Relaxed structures from a DFT study of Br on C's site in B4C (Cm)

They can include metastable forms and reference structures, such as a clean host or a free molecule. Learned potentials proposed many of the starting structures, and made any amorphous part.

A periodic cell (B96BrC23, charge +3), relaxed in r2SCAN with forces of up to 0.24 eV/Å left:
120
Lattice="-4.8622 0 8.8409 -8.7521 -5.594 -0.0004 8.7521 -5.594 0.0004" pbc="T T T"
B -4.345 -8.406 0.006
B -4.325 -2.798 0.032
C -2.603 -2.779 0.003
B 0.94 -9.737 0.449
B -3.498 -6.96 0.534
B 0.899 -7.039 0.503
B 5.264 -6.941 0.531
B -3.479 -4.238 0.545
B 0.867 -4.167 0.529
B 5.271 -4.244 0.522
B 0.9 -1.46 0.475
B -0.537 -10.24 1.332
B -1.979 -9.284 1.339
B -1.99 -7.485 1.348
B -6.327 -6.519 1.297
B 2.384 -6.494 1.347
B -6.317 -4.706 1.283
B 2.383 -4.697 1.349
B -1.985 -1.906 1.349
B -0.554 -0.934 1.344
B -4.929 -7.501 1.418
B 3.802 -7.476 1.423
B -0.562 -6.517 1.423
B -0.568 -4.697 1.437
B -4.929 -3.706 1.417
B -1.983 -3.71 1.362
B 3.815 -3.718 1.43
B 1.022 -9.735 2.184
B 1.006 -1.463 2.199
B -3.441 -6.966 2.276
B 0.945 -7.027 2.267
B 5.319 -6.983 2.276
B -3.436 -4.23 2.281
B 0.942 -4.176 2.278
B 5.333 -4.215 2.267
B -8.579 -5.601 2.568
B -6.853 -5.601 2.707
B -2.568 -8.38 2.782
B 1.818 -5.598 2.792
B -2.576 -2.813 2.791
B -4.361 -8.393 2.898
B 0.026 -5.603 2.906
B -4.375 -2.811 2.902
C 1.054 -8.419 3.095
C -3.33 -5.6 3.111
C 5.466 -5.599 3.079
C 1.054 -2.782 3.099
B -0.302 -8.332 3.538
B 4.095 -5.587 3.505
B -4.67 -5.588 3.609
B -0.293 -2.858 3.56
C -1.639 -8.359 4.088
C -6.029 -5.589 4.085
C 2.781 -5.589 4.069
C -1.641 -2.842 4.077
C -5.094 -8.387 4.381
B 1.909 -8.371 4.435
B -2.447 -5.597 4.419
C -0.701 -5.59 4.396
Br -9.155 -5.523 4.405
C -5.115 -2.813 4.39
B 1.932 -2.806 4.421
B 6.091 -5.61 4.465
B -5.957 -6.956 4.949
B -1.554 -6.995 4.941
B 2.826 -6.941 4.93
B 2.81 -4.239 4.931
B -1.767 -9.581 5.037
B -6.011 -4.241 4.969
B -1.572 -4.189 4.958
B -1.691 -1.652 5.049
B -4.469 -9.274 5.747
B -4.452 -1.938 5.747
B -4.434 -7.484 5.752
B -0.035 -6.461 5.765
B -0.053 -4.686 5.777
B -4.465 -3.73 5.765
B -3.117 -10.318 5.874
B -7.344 -7.548 5.909
B 1.409 -7.398 5.86
B -3.008 -6.512 5.856
B -3.023 -4.704 5.865
B 1.387 -3.728 5.863
B -3.057 -0.944 5.867
B -8.809 -6.754 6.005
B -7.39 -3.554 5.969
B -8.963 -3.866 6.404
B -5.848 -6.967 6.707
B -1.474 -6.997 6.683
B 2.925 -6.94 6.686
B -5.888 -4.21 6.721
B -1.494 -4.181 6.705
B 2.904 -4.22 6.692
B -1.698 -9.839 6.761
B -1.544 -1.453 6.756
B -4.943 -8.384 7.205
B -0.604 -5.588 7.23
B -4.973 -2.798 7.21
B -9.382 -5.603 7.257
B -6.738 -8.411 7.355
C -1.146 -8.425 7.442
B -11.196 -5.659 7.369
B -2.408 -5.603 7.351
B -6.726 -2.735 7.373
C -5.75 -5.593 7.531
C 3.052 -5.584 7.492
C -1.347 -2.822 7.548
B -2.546 -8.379 7.867
B -7.086 -5.602 8.025
B 1.704 -5.59 7.969
B -2.686 -2.863 8.036
C -3.895 -8.376 8.432
C -8.432 -5.588 8.529
C 0.367 -5.596 8.498
C -4.033 -2.821 8.486
C -7.486 -8.395 8.823
C -11.878 -5.621 8.8
B -4.863 -5.603 8.839
C -3.132 -5.597 8.826
B 3.915 -5.593 8.791

A periodic cell (B96BrC23, charge +1), relaxed in r2SCAN with forces of up to 0.52 eV/Å left:
120
Lattice="-4.8622 0 8.8409 -8.7521 -5.594 -0.0004 8.7521 -5.594 0.0004" pbc="T T T"
B -0.003 -5.606 0.001
B -4.334 -2.805 0.029
C -2.607 -2.789 0.008
B 0.933 -9.742 0.45
B -3.495 -6.967 0.529
B 0.904 -7.042 0.501
B 5.262 -6.953 0.533
B -3.479 -4.247 0.536
B 0.872 -4.169 0.531
B 5.269 -4.248 0.526
B 0.893 -1.461 0.487
B -1.978 -9.292 1.341
B -1.988 -7.496 1.347
B -6.328 -6.523 1.291
B 2.39 -6.494 1.347
B -6.316 -4.708 1.269
B -0.531 -10.249 1.352
B -4.927 -7.507 1.411
B 3.804 -7.485 1.421
B -0.558 -6.52 1.424
B -0.566 -4.701 1.436
B 2.384 -4.695 1.355
B -4.929 -3.711 1.411
B -1.984 -3.717 1.363
B 3.818 -3.719 1.427
B -1.987 -1.914 1.357
B -0.558 -0.932 1.368
B 1.032 -9.739 2.168
B 0.996 -1.456 2.212
B -3.435 -6.979 2.274
B 0.953 -7.022 2.267
B 5.32 -6.983 2.271
B -3.437 -4.233 2.276
B 0.935 -4.17 2.284
B 5.334 -4.234 2.275
B -8.597 -5.605 2.618
B -6.837 -5.598 2.682
B -2.559 -8.396 2.79
B 1.831 -5.593 2.798
B -2.574 -2.821 2.797
B -4.358 -8.402 2.892
B 0.03 -5.599 2.907
B -4.374 -2.807 2.901
C 1.065 -8.415 3.09
C -3.318 -5.608 3.104
C 5.452 -5.619 3.07
C 1.015 -2.781 3.111
B -0.296 -8.323 3.528
B -4.654 -5.586 3.602
B 4.131 -5.582 3.597
B -0.332 -2.764 3.632
C -1.623 -8.371 4.094
C -6.01 -5.578 4.076
C 2.781 -5.589 4.086
C -1.683 -2.854 4.104
C -5.106 -8.387 4.372
B 1.913 -8.368 4.446
B -2.445 -5.606 4.423
C -0.704 -5.595 4.399
C -5.109 -2.806 4.407
B 1.916 -2.8 4.42
Br -8.773 -5.267 4.477
B -2.565 -0.138 4.466
B -5.963 -6.954 4.942
B -1.56 -7.012 4.941
B 2.798 -4.232 4.933
B -1.635 -9.668 5.022
B 2.817 -6.94 4.952
B -5.991 -4.225 4.973
B -1.58 -4.189 4.951
B -1.754 -1.538 4.984
B -4.455 -9.278 5.723
B -4.441 -7.485 5.744
B -3.106 -10.345 5.782
B -0.046 -6.466 5.767
B -0.061 -4.689 5.773
B -4.466 -3.719 5.776
B -4.47 -1.924 5.795
B -7.381 -7.528 5.896
B 1.399 -7.399 5.874
B -8.858 -6.678 5.863
B -3.013 -6.513 5.857
B -3.023 -4.703 5.866
B 1.378 -3.719 5.864
B -3.097 -0.972 5.931
B -7.408 -3.54 6.007
B -9.007 -3.878 6.436
B -5.86 -6.966 6.697
B -1.484 -7.005 6.683
B 2.906 -6.94 6.706
B -5.898 -4.207 6.726
B -1.499 -4.182 6.701
B 2.905 -4.216 6.684
B -1.555 -1.466 6.67
B -1.731 -9.861 6.784
B -4.95 -8.386 7.192
B -9.388 -5.59 7.231
B -0.613 -5.592 7.227
B -4.986 -2.8 7.23
B -6.749 -8.405 7.342
B -11.234 -5.676 7.35
B -2.411 -5.605 7.346
C -1.165 -8.423 7.448
B -6.731 -2.737 7.389
C -5.757 -5.595 7.533
C 3.045 -5.575 7.504
C -1.335 -2.812 7.524
B -2.571 -8.456 7.843
B -7.104 -5.618 8.003
B 1.696 -5.591 7.974
B -2.679 -2.83 7.993
C -3.91 -8.381 8.427
C -8.441 -5.604 8.521
C 0.36 -5.603 8.498
C -4.019 -2.821 8.491
C -7.486 -8.4 8.819
C -11.885 -5.627 8.796
C -3.131 -5.6 8.825
B -0.46 -2.814 8.836
B -4.845 -0.001 8.805

A periodic cell (B96BrC23, charge -1), relaxed in r2SCAN with forces of up to 0.29 eV/Å left:
120
Lattice="-4.8622 0 8.8409 -8.7521 -5.594 -0.0004 8.7521 -5.594 0.0004" pbc="T T T"
B -4.334 -8.409 0.009
B 0.003 -5.59 0.019
B 0.94 -9.746 0.428
B -3.472 -6.958 0.52
B 0.888 -7.016 0.537
B 5.269 -6.954 0.53
B -3.475 -4.233 0.521
B 0.883 -4.153 0.544
B 5.289 -4.239 0.541
B 0.92 -1.459 0.466
B -6.287 -4.701 1.248
B -0.492 -10.26 1.303
B -6.298 -6.516 1.271
B -1.973 -1.91 1.343
B -0.527 -0.93 1.334
B -1.947 -9.285 1.354
B -4.901 -7.495 1.405
B -1.965 -7.479 1.352
B 3.819 -7.48 1.423
B -0.55 -6.489 1.449
B 2.395 -6.482 1.36
B -0.556 -4.682 1.448
B 2.397 -4.678 1.371
B -4.907 -3.698 1.4
B -1.975 -3.706 1.358
B 3.837 -3.706 1.441
B 1.086 -9.715 2.127
B 1.039 -1.459 2.201
B -3.397 -9.816 2.281
B -3.419 -6.964 2.272
B 0.961 -7.007 2.286
B 5.328 -6.973 2.27
B -3.423 -4.217 2.27
B 0.939 -4.155 2.308
B -8.501 -5.611 2.538
B -6.804 -5.595 2.673
B -2.536 -8.366 2.797
B 1.856 -5.585 2.813
B -2.551 -2.804 2.798
B -4.342 -8.396 2.895
B 0.038 -5.59 2.92
B -4.358 -2.798 2.893
C 1.02 -8.389 3.048
C 5.426 -5.601 3.041
C -3.303 -5.589 3.104
C 1.02 -2.763 3.126
B -0.335 -8.639 3.631
B -4.639 -5.594 3.593
B -0.309 -2.631 3.726
B 4.206 -5.632 3.782
C -5.992 -5.597 4.065
C 2.786 -5.607 4.119
Br -9.17 -4.917 4.118
C -1.671 -2.822 4.114
C -1.7 -8.291 4.167
C -5.088 -8.392 4.392
B 1.889 -8.409 4.412
B -2.448 -5.566 4.441
C -0.703 -5.587 4.41
C -5.106 -2.811 4.392
B 1.93 -2.797 4.429
B 6.024 -5.684 4.515
B -5.963 -6.958 4.945
B -5.949 -4.237 4.946
B -1.586 -6.965 4.962
B 2.777 -6.975 4.955
B -1.57 -4.159 4.959
B 2.796 -4.244 4.954
B -1.646 -1.458 5.002
B -2.067 -9.508 5.079
B -4.467 -9.268 5.782
B -4.444 -7.472 5.767
B -0.065 -6.495 5.779
B -0.059 -4.697 5.773
B -4.441 -3.711 5.776
B -4.475 -1.944 5.795
B -3.145 -10.373 5.915
B -7.396 -7.514 5.904
B 1.349 -7.498 5.866
B -8.852 -6.63 5.885
B -3.017 -6.474 5.879
B -3.009 -4.674 5.878
B -7.352 -3.714 5.944
B 1.37 -3.714 5.869
B -3.09 -1.004 5.909
B -8.684 -4.743 6.027
B -1.494 -9.762 6.682
B -5.874 -6.963 6.701
B -1.492 -7.006 6.709
B 2.867 -6.987 6.693
B -5.846 -4.23 6.71
B -1.488 -4.18 6.711
B 2.879 -4.217 6.698
B -1.537 -1.488 6.725
B -4.992 -8.375 7.211
B -9.434 -5.666 7.248
B -0.613 -5.593 7.226
B -4.999 -2.817 7.223
B -6.769 -8.399 7.341
B -11.202 -5.644 7.323
B -2.41 -5.589 7.349
B -6.766 -2.8 7.35
C -1.335 -8.389 7.533
C -5.735 -5.597 7.54
C 3.029 -5.604 7.489
C -1.337 -2.849 7.569
B -2.673 -8.358 7.991
B -7.099 -5.594 7.957
B 1.691 -5.599 7.982
B -2.684 -2.818 7.99
C -4.017 -8.356 8.468
C -8.429 -5.594 8.504
C 0.359 -5.593 8.504
C -4.029 -2.821 8.48
C -7.474 -8.383 8.826
C -11.845 -5.622 8.767
C -3.123 -5.58 8.835
B -9.21 -2.792 8.837
C -7.483 -2.801 8.825
B -4.815 -0.009 8.766

A periodic cell (B96BrC23, charge -3), relaxed in r2SCAN with forces of up to 0.40 eV/Å left:
120
Lattice="-4.8622 0 8.8409 -8.7521 -5.594 -0.0004 8.7521 -5.594 0.0004" pbc="T T T"
B -4.32 -8.376 0.009
C -2.596 -8.382 0.006
B 4.415 -8.358 0.018
B 0.014 -5.599 0.014
B 0.964 -1.463 0.407
B 0.899 -9.72 0.475
B 0.896 -7.054 0.535
B -3.475 -6.92 0.516
B 5.283 -6.936 0.542
B -3.483 -4.212 0.53
B 0.926 -4.15 0.493
B 5.282 -4.214 0.528
B -6.301 -6.477 1.247
B -0.542 -10.265 1.339
B -6.328 -4.656 1.284
B -1.957 -1.909 1.345
B -0.498 -0.96 1.3
B -1.968 -9.265 1.357
B -4.916 -7.47 1.387
B -1.97 -7.467 1.355
B 3.829 -7.466 1.439
B -0.545 -6.501 1.443
B 2.384 -6.53 1.386
B -0.533 -4.681 1.427
B 2.4 -4.715 1.353
B -4.919 -3.674 1.416
B -1.968 -3.702 1.365
B 3.816 -3.699 1.417
B 1.065 -1.487 2.12
B 0.986 -9.743 2.226
B -3.418 -9.791 2.257
B 0.898 -7.079 2.344
B -3.436 -6.952 2.262
B 5.351 -6.942 2.281
B -3.431 -4.202 2.277
B 0.966 -4.184 2.273
B -8.586 -5.616 2.557
B -6.844 -5.598 2.66
B -2.549 -8.349 2.798
B 1.881 -5.615 2.811
B -2.54 -2.799 2.802
B -4.361 -8.379 2.881
B 0.045 -5.601 2.912
B -4.349 -2.775 2.898
C 5.472 -5.55 3.014
C -3.329 -5.579 3.111
C 1.04 -2.815 3.054
C 0.914 -8.48 3.198
B -4.667 -5.602 3.598
B -0.253 -2.507 3.727
B 4.339 -5.629 3.92
B -0.362 -8.844 4.066
C -1.748 -8.298 4.128
C -6.024 -5.604 4.067
C 2.849 -5.603 4.108
C -1.665 -2.835 4.129
Br -8.882 -6.187 4.31
C -5.112 -8.377 4.393
B 1.905 -8.387 4.416
B -2.463 -5.577 4.447
C -0.713 -5.591 4.397
C -5.122 -2.795 4.383
B 1.911 -2.828 4.406
B 6.063 -5.498 4.49
B 2.747 -6.943 4.95
B -5.991 -4.23 4.949
B -1.57 -4.179 4.935
B 2.809 -4.245 4.943
B -1.706 -9.632 4.978
B -6.026 -6.962 4.963
B -1.608 -7.001 4.954
B -1.901 -1.617 5.105
B -4.529 -1.906 5.742
B -4.483 -9.214 5.781
B -4.491 -7.443 5.782
B -0.087 -6.493 5.763
B -0.06 -4.717 5.753
B -8.948 -4.306 5.828
B -4.466 -3.7 5.759
B -3.266 -0.798 5.78
B -3.103 -10.129 5.919
B 1.352 -7.452 5.868
B -3.037 -6.468 5.892
B -3.016 -4.656 5.881
B 1.388 -3.777 5.852
B -7.411 -3.624 5.907
B -7.448 -7.632 5.982
B -9.028 -7.248 6.437
B -1.626 -9.675 6.739
B -5.918 -6.967 6.717
B -1.505 -6.986 6.71
B 2.86 -6.966 6.693
B -5.879 -4.216 6.705
B -1.474 -4.154 6.69
B 2.897 -4.225 6.691
B -1.838 -1.4 6.772
B -9.325 -5.582 7.108
B -5.016 -8.372 7.232
B -0.618 -5.58 7.222
B -4.976 -2.803 7.209
B -11.217 -5.53 7.332
B -6.75 -8.431 7.369
B -2.412 -5.572 7.358
B -6.765 -2.779 7.356
C -1.088 -2.755 7.445
C -5.753 -5.591 7.54
C 3.042 -5.594 7.493
C -1.301 -8.303 7.579
B -2.58 -2.656 7.627
B -2.688 -8.481 7.792
B -7.108 -5.554 7.985
B 1.699 -5.579 7.969
C -3.874 -2.823 8.389
C -3.998 -8.372 8.451
C -8.442 -5.552 8.493
C 0.366 -5.578 8.496
B -13.569 -5.598 8.78
C -3.12 -5.606 8.837
C -11.867 -5.546 8.777
C -7.478 -2.788 8.839

A periodic cell (B96BrC23, charge -3, atomic moments summing to 1.2 μB), relaxed in r2SCAN with forces of up to 0.48 eV/Å left:
120
Lattice="-4.8622 0 8.8409 -8.7521 -5.594 -0.0004 8.7521 -5.594 0.0004" pbc="T T T"
C -2.582 -8.395 0.003
B 0.012 -5.602 0.014
B 0.964 -1.469 0.404
B 0.9 -9.724 0.481
B 0.891 -7.046 0.541
B -3.466 -6.939 0.506
B 5.285 -6.95 0.525
B -3.478 -4.221 0.521
B 0.919 -4.155 0.501
B 5.288 -4.23 0.526
B -6.288 -6.478 1.228
B -0.535 -10.273 1.349
B -1.963 -7.48 1.346
B -6.313 -4.661 1.267
B 2.401 -4.72 1.347
B -1.951 -1.915 1.332
B -0.49 -0.956 1.307
B -1.962 -9.279 1.357
B -4.908 -7.479 1.372
B 3.834 -7.476 1.426
B -0.546 -6.506 1.445
B 2.388 -6.532 1.38
B -0.532 -4.69 1.43
B -4.91 -3.679 1.405
B -1.964 -3.711 1.355
B 3.82 -3.706 1.409
B 1.085 -1.485 2.111
B 1.005 -9.744 2.217
B 0.906 -7.078 2.338
B -3.428 -6.96 2.252
B 5.357 -6.955 2.259
B -3.42 -4.207 2.269
B 0.969 -4.188 2.272
B 5.334 -4.207 2.254
B -8.549 -5.614 2.564
B -6.815 -5.599 2.646
B -2.552 -8.358 2.787
B 1.877 -5.619 2.807
B -2.529 -2.798 2.796
B -4.361 -8.385 2.873
B 0.048 -5.605 2.91
B -4.338 -2.781 2.89
C 5.458 -5.574 2.996
C 1.05 -2.815 3.049
C -3.305 -5.584 3.097
C 0.935 -8.474 3.184
B -4.638 -5.609 3.589
B -0.256 -2.476 3.675
B 4.309 -5.599 3.849
B -0.351 -8.809 4.022
C -1.742 -8.306 4.108
C -5.993 -5.608 4.056
C 2.843 -5.6 4.104
C -1.65 -2.801 4.13
Br -8.774 -6.161 4.325
C -5.109 -8.377 4.389
B 1.923 -8.394 4.408
B -2.442 -5.573 4.435
C -0.7 -5.593 4.393
C -5.104 -2.796 4.379
B 1.91 -2.827 4.408
B 6.102 -5.534 4.47
B -1.72 -9.653 4.947
B -1.6 -7.008 4.944
B 2.762 -6.948 4.947
B -5.966 -4.235 4.938
B -1.554 -4.162 4.932
B 2.812 -4.244 4.942
B -6.008 -6.967 4.954
B -1.888 -1.538 5.079
B -0.05 -4.727 5.748
B -8.921 -4.367 5.733
B -4.471 -9.226 5.775
B -4.479 -7.449 5.772
B -0.079 -6.508 5.758
B -4.448 -3.696 5.757
B -4.522 -1.902 5.752
B -3.246 -0.811 5.82
B -3.112 -10.177 5.871
B 1.358 -7.47 5.858
B -3.027 -6.467 5.878
B -3 -4.653 5.868
B 1.393 -3.779 5.858
B -7.394 -3.651 5.885
B -7.456 -7.638 5.995
B -9.059 -7.215 6.432
B -1.577 -9.723 6.693
B -5.918 -6.975 6.711
B -1.503 -6.999 6.699
B 2.861 -6.978 6.695
B -5.865 -4.225 6.697
B -1.453 -4.166 6.689
B 2.908 -4.233 6.688
B -1.901 -1.425 6.763
B -9.372 -5.609 7.134
B -5 -8.379 7.22
B -0.611 -5.596 7.212
B -4.969 -2.809 7.212
B -2.404 -5.576 7.349
B -11.244 -5.508 7.303
B -6.764 -2.793 7.341
B -6.738 -8.445 7.368
C -1.318 -8.346 7.545
C -5.753 -5.598 7.538
C 3.043 -5.601 7.493
C -1.089 -2.798 7.453
B -2.576 -2.634 7.686
B -2.68 -8.438 7.909
B -7.112 -5.573 7.975
B 1.701 -5.59 7.97
C -3.888 -2.84 8.408
C -4.011 -8.371 8.466
C -8.448 -5.563 8.484
C 0.368 -5.59 8.489
B -9.167 -8.4 8.838
B -13.566 -5.601 8.779
C -3.119 -5.607 8.832
C -11.866 -5.536 8.764
B -9.2 -2.779 8.838
C -7.478 -2.8 8.821

A periodic cell (B96BrC23, charge -2, atomic moments summing to 0.6 μB), relaxed in r2SCAN with forces of up to 0.37 eV/Å left:
120
Lattice="-4.8622 0 8.8409 -8.7521 -5.594 -0.0004 8.7521 -5.594 0.0004" pbc="T T T"
B -4.324 -8.372 0.011
C -2.594 -8.39 0.009
B 4.4 -8.366 0.008
B 0.007 -5.595 0.015
B 0.969 -1.467 0.401
B 0.89 -9.728 0.495
B -3.469 -6.927 0.522
B 5.27 -6.94 0.532
B -3.492 -4.213 0.532
B 5.275 -4.218 0.53
B 0.924 -4.149 0.495
B 0.877 -7.04 0.553
B -6.298 -6.477 1.241
B -6.328 -4.661 1.291
B -1.964 -1.911 1.33
B -0.501 -0.965 1.306
B -0.548 -10.275 1.356
B -1.972 -9.271 1.361
B -4.916 -7.469 1.389
B -1.969 -7.472 1.359
B 3.823 -7.47 1.436
B 2.377 -6.528 1.389
B -0.538 -4.675 1.427
B 2.396 -4.716 1.353
B -4.923 -3.674 1.42
B -1.975 -3.704 1.357
B 3.809 -3.696 1.415
B -0.557 -6.492 1.451
B 1.073 -1.489 2.116
B 0.983 -9.749 2.238
B 0.895 -7.069 2.343
B -3.433 -6.951 2.264
B 5.347 -6.95 2.267
B -3.429 -4.2 2.277
B 0.966 -4.183 2.271
B 5.327 -4.199 2.262
B -8.583 -5.629 2.576
B -6.833 -5.605 2.664
B -2.557 -8.353 2.795
B 1.86 -5.614 2.811
B -2.535 -2.792 2.795
B -4.364 -8.377 2.883
B 0.037 -5.593 2.913
B -4.346 -2.775 2.899
C 5.454 -5.569 3.011
C -3.316 -5.575 3.106
C 1.055 -2.816 3.051
C 0.924 -8.466 3.19
B -4.652 -5.6 3.594
B -0.252 -2.501 3.67
B 4.272 -5.596 3.807
B -0.356 -8.779 4.023
C -1.751 -8.304 4.124
C -6.006 -5.607 4.067
C 2.826 -5.598 4.105
C -1.648 -2.799 4.124
C -5.109 -8.376 4.398
B 1.915 -8.388 4.415
Br -8.796 -6.165 4.354
B -2.453 -5.568 4.44
C -0.712 -5.579 4.398
C -5.11 -2.787 4.387
B 1.915 -2.83 4.411
B 6.09 -5.533 4.493
B -5.981 -4.231 4.944
B -1.564 -4.157 4.93
B -1.723 -9.648 4.966
B -6.006 -6.965 4.964
B -1.606 -6.999 4.955
B 2.759 -6.944 4.953
B 2.813 -4.245 4.951
B -1.868 -1.518 5.038
B -4.473 -9.232 5.789
B -4.476 -7.451 5.781
B -0.086 -6.491 5.769
B -0.059 -4.71 5.758
B -8.926 -4.362 5.759
B -4.466 -3.692 5.758
B -4.529 -1.899 5.767
B -3.113 -10.188 5.888
B 1.35 -7.459 5.866
B -3.033 -6.459 5.888
B -3.014 -4.641 5.872
B 1.392 -3.778 5.863
B -7.404 -3.641 5.894
B -3.24 -0.816 5.86
B -7.429 -7.637 5.989
B -9.015 -7.218 6.453
B -1.58 -9.712 6.707
B -5.912 -6.973 6.718
B -1.51 -6.986 6.709
B 2.853 -6.972 6.702
B -5.879 -4.222 6.703
B 2.903 -4.234 6.698
B -1.477 -4.148 6.687
B -1.827 -1.398 6.742
B -9.358 -5.587 7.15
B -5.001 -8.379 7.229
B -0.621 -5.577 7.224
B -4.989 -2.807 7.215
B -11.234 -5.502 7.323
B -6.777 -2.788 7.349
B -6.739 -8.443 7.377
B -2.412 -5.57 7.359
C -1.101 -2.738 7.445
C -5.757 -5.597 7.54
C 3.035 -5.6 7.503
C -1.339 -8.335 7.556
B -2.592 -2.718 7.598
B -2.689 -8.401 7.96
B -7.109 -5.564 7.995
B 1.692 -5.586 7.979
C -3.878 -2.829 8.386
C -4.027 -8.371 8.486
C -8.446 -5.554 8.501
C 0.357 -5.578 8.498
C -3.125 -5.604 8.838
C -11.869 -5.544 8.777
C -7.493 -2.794 8.826
B -4.823 -0.006 8.788

A periodic cell (B96BrC23, atomic moments summing to 0.6 μB), relaxed in r2SCAN with forces of up to 0.36 eV/Å left:
120
Lattice="-4.8622 0 8.8409 -8.7521 -5.594 -0.0004 8.7521 -5.594 0.0004" pbc="T T T"
B -4.339 -8.409 0.014
B -0.002 -5.59 0.011
B -4.352 -2.787 -0.001
B 0.933 -9.747 0.43
B -3.48 -6.959 0.526
B 0.874 -7.021 0.533
B 5.263 -6.947 0.531
B -3.48 -4.228 0.523
B 0.871 -4.154 0.532
B 5.281 -4.242 0.542
B 0.918 -1.459 0.459
B -0.499 -10.264 1.305
B -6.304 -6.517 1.27
B -6.295 -4.698 1.25
B -1.978 -1.904 1.341
B -0.531 -0.935 1.329
B -1.954 -9.29 1.358
B -4.909 -7.495 1.41
B -1.974 -7.482 1.352
B 3.812 -7.476 1.428
B -0.564 -6.492 1.443
B 2.379 -6.49 1.354
B -0.567 -4.683 1.44
B 2.383 -4.685 1.358
B -4.912 -3.696 1.404
B -1.982 -3.699 1.355
B 3.827 -3.709 1.441
B 1.072 -9.722 2.132
B 1.037 -1.467 2.191
B -3.408 -9.812 2.288
B -3.425 -6.961 2.273
B 0.939 -7.019 2.282
B 5.325 -6.972 2.277
B -3.426 -4.215 2.271
B 0.933 -4.163 2.29
B -8.504 -5.624 2.534
B -6.811 -5.597 2.677
B -2.546 -8.364 2.8
B 1.817 -5.592 2.796
B -2.555 -2.799 2.8
B -4.349 -8.39 2.899
B 0.019 -5.594 2.913
B -4.361 -2.799 2.895
C 1.002 -8.402 3.055
C -3.308 -5.587 3.102
C 5.424 -5.6 3.093
C 1.038 -2.775 3.106
B -0.353 -8.655 3.628
B -4.643 -5.59 3.594
B 4.092 -5.615 3.598
B -0.297 -2.705 3.661
C -5.998 -5.596 4.064
C 2.751 -5.601 4.098
Br -9.219 -4.978 4.117
C -1.651 -2.811 4.106
C -1.706 -8.284 4.166
C -5.09 -8.388 4.39
B 1.881 -8.408 4.407
B -2.453 -5.561 4.438
C -0.709 -5.581 4.407
C -5.109 -2.807 4.384
B 1.927 -2.795 4.424
B 6.094 -5.649 4.514
B -5.966 -6.953 4.945
B 2.78 -6.974 4.938
B -5.957 -4.235 4.941
B 2.8 -4.235 4.944
B -1.584 -6.956 4.961
B -1.569 -4.155 4.957
B -1.615 -1.492 5.032
B -2.085 -9.45 5.107
B -4.466 -9.27 5.779
B -4.444 -7.471 5.766
B -0.065 -6.487 5.777
B -0.06 -4.692 5.772
B -4.445 -3.704 5.765
B -4.47 -1.928 5.77
B -3.116 -10.353 5.944
B -7.393 -7.51 5.895
B 1.348 -7.486 5.858
B -8.859 -6.646 5.89
B -3.019 -6.468 5.875
B -3.013 -4.667 5.872
B -7.361 -3.695 5.929
B 1.367 -3.711 5.862
B -3.052 -0.998 5.903
B -8.716 -4.696 6.014
B -1.515 -9.754 6.71
B -5.876 -6.963 6.699
B -1.493 -6.999 6.708
B 2.869 -6.977 6.681
B -5.854 -4.223 6.702
B -1.491 -4.173 6.709
B 2.877 -4.218 6.691
B -1.554 -1.477 6.754
B -4.995 -8.377 7.208
B -9.401 -5.658 7.241
B -0.615 -5.586 7.225
B -4.999 -2.806 7.21
B -6.772 -8.4 7.339
B -11.18 -5.628 7.341
B -2.414 -5.585 7.345
B -6.77 -2.788 7.342
C -1.347 -8.375 7.542
C -5.737 -5.592 7.531
C 3.026 -5.601 7.483
C -1.343 -2.844 7.574
B -2.683 -8.344 8.008
B -7.086 -5.597 7.99
B 1.687 -5.597 7.976
B -2.69 -2.829 7.999
C -4.03 -8.361 8.47
C -8.422 -5.593 8.511
C 0.356 -5.59 8.505
C -4.038 -2.82 8.471
C -7.481 -8.389 8.828
C -11.849 -5.617 8.77
C -3.131 -5.582 8.829
C -7.489 -2.792 8.823
B -4.822 -0.009 8.763
